Simulation summary

Formula & Space group & System & Method & Result \\
\hline
Ta$_{5}$P$_{6}$ & P6$_{3}$/mcm, No. 193 & - & PET-OMAD-S (machine-learned potential) & elastic constant C44 106.2 GPa \\
ordered Ga$_{0.4}$Al$_{0.6}$ & C2/m, No. 12 & biaxial ε$_{∥}$ = -3.6%, (001) plane & PET-MAD-S 1.6 (machine-learned potential) & energy relative to the unstrained cell 11.63 meV/atom; mean in-plane stress, positive in tension -3.377 GPa \\
WNbCSi & R3m & +1.2% biaxial strain in the (0001) plane & r2SCAN meta-GGA & density of states within about 0.2 eV of the Fermi level 0.710 states/eV per atom; mean Fermi velocity 4.079 10⁵ m/s; energy relative to the unstrained cell 1.736 meV/atom; mean in-plane stress, positive in tension 2.007 GPa \\
CuCo & P$\bar{6}$m2, No. 187 & - & DFT (PBE) & density of states within about 0.2 eV of the Fermi level 0.980 states/eV per atom; mean Fermi velocity 3.282 10⁵ m/s; spin polarisation near the Fermi level -66.29 %; largest spin moment on one atom 1.686 μB \\
Cu$_{7}$AgO$_{4}$ & C2/m, No. 12 & - & DFT (PBEsol) & lattice constant a 6.352 Å; lattice constant b 5.754 Å; lattice constant c 8.741 Å; density 6.495 g/cm³; mean distance to the nearest neighbour 1.853 Å; β of the conventional cell 99.27 ° \\
SnNbS$_{2}$Se$_{2}$ & P3m1, No. 156 & - & PBE+D3(BJ) & density of states within about 0.2 eV of the Fermi level 0.550 states/eV per atom \\
Ni$_{3}$Pd$_{3}$Rb$_{4}$S$_{8}$ & C2, No. 5 & - & HSE06 hybrid DFT & calculated band gap 2.33 eV \\
ordered AgBr$_{0.75}$Cl$_{0.25}$ & Pm$\bar{3}$m, No. 221 & - & DFT (PBE) & lowest optical phonon at the zone centre (negative if imaginary) 25.82 cm⁻¹ \\